DFT results

compound, space group, theory, result
CdMoTeO₆ (cadmium telluromolybdate), P-42₁m, DFT-r2SCAN, compression modulus 57 GPa
Rb2AgLuF6, I4/m, "HSE06, of the electrons alone, at long wavelengths", birefringence 0.007; optical refractive index 1.462
Li2GeS3, Cmc21, perturbation theory (r2SCAN), clamped-ion permittivity ε∞ used for AMSET transport calculations 4.4
Hg₂AgBS₄, Pmn2₁, DFT-r2SCAN, compression modulus 67 GPa